Ca6Al2N (space group I4/mmm, No. 139) by DFT (r2SCAN) => principal component of the electric field gradient at the aluminum site -0.47 ×10²¹ V/m², aluminum electric field gradient (EFG) asymmetry parameter 0.00, Al quadrupolar coupling constant C_Q (absolute value) 1.68 MHz, maximum aluminum nuclear quadrupole resonance (NQR) frequency 0.505 MHz, principal component of the electric field gradient at the nitrogen site 0.14 ×10²¹ V/m², nitrogen electric field gradient (EFG) asymmetry parameter 0.00
KTlGa2I4 (space group P2/m) by r2SCAN+rVV10 => principal component of the electric field gradient at the potassium site -0.40 ×10²¹ V/m², potassium electric field gradient (EFG) asymmetry parameter 0.01, K quadrupolar coupling constant C_Q (absolute value) 0.583 MHz, maximum potassium nuclear quadrupole resonance (NQR) frequency 0.292 MHz, principal component of the electric field gradient at the thallium site -1.92 ×10²¹ V/m², thallium electric field gradient (EFG) asymmetry parameter 0.13
CsNdP4O12 (space group P2_1/c, No. 14) by DFT (r2SCAN) => principal component of the electric field gradient at the cesium site -7.08 ×10²¹ V/m², cesium electric field gradient (EFG) asymmetry parameter 0.19, Cs quadrupolar coupling constant C_Q (absolute value) 0.587 MHz, maximum cesium nuclear quadrupole resonance (NQR) frequency 0.125 MHz
RbNpS2 (space group R-3m, No. 166) by r2SCAN+rVV10 => principal component of the electric field gradient at the rubidium site -5.66 ×10²¹ V/m², rubidium electric field gradient (EFG) asymmetry parameter 0.03, Rb quadrupolar coupling constant C_Q (absolute value) 18.3 MHz, maximum rubidium nuclear quadrupole resonance (NQR) frequency 9.14 MHz, principal component of the electric field gradient at the sulfur site -0.186 ×10²¹ V/m², sulfur electric field gradient (EFG) asymmetry parameter 0.05
Ca3Ni2Ga3 (space group Cmcm, No. 63) by DFT (r2SCAN) => principal component of the electric field gradient at the nickel site -0.64 ×10²¹ V/m², nickel electric field gradient (EFG) asymmetry parameter 0.43, Ni quadrupolar coupling constant C_Q (absolute value) 2.51 MHz, maximum nickel nuclear quadrupole resonance (NQR) frequency 1.30 MHz
C4H5IN4O2 (space group P-1, No. 2) by r2SCAN+rVV10 => principal component of the electric field gradient at the iodine site 137 ×10²¹ V/m², iodine electric field gradient (EFG) asymmetry parameter 0.14, I quadrupolar coupling constant C_Q (absolute value) 2277 MHz, maximum iodine nuclear quadrupole resonance (NQR) frequency 681 MHz
CaSi(PO4)2 (space group C2/m, No. 12) by DFT (r2SCAN) => principal component of the electric field gradient at the phosphorus site -3.17 ×10²¹ V/m², phosphorus electric field gradient (EFG) asymmetry parameter 0.06
HgCdSe2 (space group Pmn2_1, No. 31) by r2SCAN+rVV10 => principal component of the electric field gradient at the cadmium site 0.51 ×10²¹ V/m², cadmium electric field gradient (EFG) asymmetry parameter 0.04
CH8GaN (space group C2/c, No. 15) by r2SCAN+rVV10 => principal component of the electric field gradient at the nitrogen site -5.06 ×10²¹ V/m², nitrogen electric field gradient (EFG) asymmetry parameter 0.46, N quadrupolar coupling constant C_Q (absolute value) 2.50 MHz, maximum nitrogen nuclear quadrupole resonance (NQR) frequency 2.17 MHz, principal component of the electric field gradient at the gallium site 15.3 ×10²¹ V/m², gallium electric field gradient (EFG) asymmetry parameter 0.12
Nb2Ru5ZnB2 (space group P4/mbm) by DFT (r2SCAN) => principal component of the electric field gradient at the niobium site 2.78 ×10²¹ V/m², niobium electric field gradient (EFG) asymmetry parameter 0.49, Nb quadrupolar coupling constant C_Q (absolute value) 21.5 MHz, maximum niobium nuclear quadrupole resonance (NQR) frequency 3.52 MHz, principal component of the electric field gradient at the zinc site 0.44 ×10²¹ V/m², zinc electric field gradient (EFG) asymmetry parameter 0.00
Y6Si2BiSe3 (space group C2/m, No. 12) by r2SCAN+rVV10 => principal component of the electric field gradient at the silicon site 0.31 ×10²¹ V/m², silicon electric field gradient (EFG) asymmetry parameter 0.63, principal component of the electric field gradient at the bismuth site 3.60 ×10²¹ V/m², bismuth electric field gradient (EFG) asymmetry parameter 0.06, Bi quadrupolar coupling constant C_Q (absolute value) 36.8 MHz, maximum bismuth nuclear quadrupole resonance (NQR) frequency 6.13 MHz
SrCa2Pd2Pt7 (space group R-3m, No. 166) by DFT (r2SCAN) => principal component of the electric field gradient at the strontium site 5.40 ×10²¹ V/m², strontium electric field gradient (EFG) asymmetry parameter 0.00, Sr quadrupolar coupling constant C_Q (absolute value) 39.8 MHz, maximum strontium nuclear quadrupole resonance (NQR) frequency 6.64 MHz, principal component of the electric field gradient at the calcium site 0.34 ×10²¹ V/m², calcium electric field gradient (EFG) asymmetry parameter 0.00
W3Mo (space group P2/m, No. 10) by DFT (r2SCAN) => principal component of the electric field gradient at the molybdenum site 1.15 ×10²¹ V/m², molybdenum electric field gradient (EFG) asymmetry parameter 0.34, Mo quadrupolar coupling constant C_Q (absolute value) 0.610 MHz, maximum molybdenum nuclear quadrupole resonance (NQR) frequency 0.179 MHz
NaCd(BF4)F2 (space group C2, No. 5) by DFT (r2SCAN) => principal component of the electric field gradient at the sodium site -0.80 ×10²¹ V/m², sodium electric field gradient (EFG) asymmetry parameter 0.32, Na quadrupolar coupling constant C_Q (absolute value) 2.01 MHz, maximum sodium nuclear quadrupole resonance (NQR) frequency 1.02 MHz, principal component of the electric field gradient at the cadmium site 8.06 ×10²¹ V/m², cadmium electric field gradient (EFG) asymmetry parameter 0.48
LuNiF6 (space group C2/m) by r2SCAN+U => principal component of the electric field gradient at the lutetium site 16.2 ×10²¹ V/m², lutetium electric field gradient (EFG) asymmetry parameter 0.11, Lu quadrupolar coupling constant C_Q (absolute value) 1364 MHz, maximum lutetium nuclear quadrupole resonance (NQR) frequency 292 MHz, principal component of the electric field gradient at the nickel site 16.4 ×10²¹ V/m², nickel electric field gradient (EFG) asymmetry parameter 0.04
RbK4At5 (space group Immm, No. 71) by r2SCAN+rVV10 => principal component of the electric field gradient at the rubidium site 0.72 ×10²¹ V/m², rubidium electric field gradient (EFG) asymmetry parameter 0.95, Rb quadrupolar coupling constant C_Q (absolute value) 2.33 MHz, maximum rubidium nuclear quadrupole resonance (NQR) frequency 1.33 MHz